Simulation summary

| Crystal | Symmetry | Method | Heat of formation [eV atom⁻¹] | experiment |
|---|---|---|---|---|
| ScHf$_{8}$TiN$_{12}$ | C2/m | DFT-r2SCAN | -1.9 | - |
| Ni$_{9}$Pt | P4/nmm | DFT-r2SCAN | 0.0 | Pt0.1Ni0.9 (alloy, Fm-3m): formation enthalpy = -2.72 kJ/mol (298 K, solid solution, from solid Pt and Ni) |
| Zn$_{9}$In(CN$_{2}$)$_{10}$ | P1 | DFT-r2SCAN | -0.1 | - |
| NaGeN | Pnma | optB86b-vdW | -0.2 | - |